At the MACE-MPA-0 (machine-learned potential) level, La3CuSnSe7 in P63 (+2.4% biaxial strain in the (0001) plane, other dimensions held) shows an E_strain of 9.872 meV atom⁻¹ and an average in-plane stress (σ_xx + σ_yy)/2 (tensile > 0) of 2.326 GPa.
At the HISS level, CaAgCuSi₂ in #119 (at 1.5 gigapascals) shows a lowest Γ-point phonon frequency excluding acoustic modes (imaginary reported as negative) of 112.5 cm^-1.
At the DFT (PBEsol) level, In₂Se in #166 (at the lattice parameters of In₂S) shows a DOS near E_F (about ±0.2 eV) of 0.345 states/eV per atom.
At the DFT (PBEsol) level, BeCd₃Te₃Se in #160 (remark: without LO-TO splitting) shows a highest Γ-point phonon frequency of 418 cm^-1.